DFT results

At the DFT (r2SCAN) level, TiWRu3Co2Ni (I2_12_12_1) (at 8 GPa) shows a maximum first-shell Ru–neighbour separation r_max of 2.662 Å and a relative change in volume ΔV/V0 of -2.690 %.
According to DFT (r2SCAN), the titanium ruthenium silicide TiRu6Si5 (Cmmm) (-1% uniaxial strain along [010]) has a maximum first-shell Ru–neighbour separation r_max of 3.034 Å and an average Poisson strain of 0.329 %.
At the DFT (r2SCAN) level, RuCo4Al5 (Cmmm) (-2.4% biaxial strain in the (001) plane) shows a maximum first-shell Ru–neighbour separation r_max of 2.496 Å and a strain along the (001) plane normal of 1.825 %.
According to DFT (r2SCAN), the Ti-Nb-Fe-Ru compound Ti6Nb3FeRu2 (Cmmm) (-4.5% uniaxial strain along [100]) has a maximum first-shell Ru–neighbour separation r_max of 2.714 Å and an average Poisson strain of 2.071 %.
According to DFT (r2SCAN), the Ti-Ru compound Ti5Ru6 (Immm) (+1% biaxial strain in the (100) plane) has a maximum first-shell Ru–neighbour separation r_max of 3.075 Å and a strain along the (100) plane normal of -0.963 %.
At the DFT (r2SCAN) level, HfZrTiRuN4 (P2/m) (+3% biaxial strain in the (001) plane) shows a maximum first-shell Ru–neighbour separation r_max of 2.226 Å and a strain along the (001) plane normal of -2.880 %.
At the DFT (r2SCAN) level, the hafnium ruthenium germanide HfRuGe (Pnma) (-0.5% biaxial strain in the (100) plane) shows a maximum first-shell Ru–neighbour separation r_max of 2.514 Å and a strain along the (100) plane normal of 0.414 %.
According to DFT (r2SCAN), the Mo-Ru compound MoRu5 (Cmmm) (at 1.5 GPa) has a maximum first-shell Ru–neighbour separation r_max of 2.721 Å and a relative change in volume ΔV/V0 of -0.459 %.
According to DFT (r2SCAN), the Ir-Ru compound IrRu5 (Cmmm) (-1% biaxial strain in the (001) plane) has a maximum first-shell Ru–neighbour separation r_max of 2.693 Å and a strain along the (001) plane normal of 0.869 %.
According to DFT (r2SCAN), the Ni-Cu-Ru compound NiCu3Ru5 (Imm2) (+1% biaxial strain in the (001) plane) has a maximum first-shell Ru–neighbour separation r_max of 2.723 Å and a strain along the (001) plane normal of -0.838 %.
At the DFT-PBEsol level, the europium cobalt ruthenium silicide Eu2Co3RuSi4 (C222) (+1% uniaxial strain along [010]) shows a maximum first-shell Ru–neighbour separation r_max of 2.324 Å and an average Poisson strain of -0.230 %.
At the r2SCAN+D3(BJ) level, C8H7ClO2Ru (P-1) (+3% biaxial strain in the (001) plane) shows a maximum first-shell Ru–neighbour separation r_max of 1.861 Å.
At the DFT (r2SCAN) level, the La-Ru-Ga compound La3RuGa (Fmmm) shows a maximum first-shell Ru–neighbour separation r_max of 3.378 Å.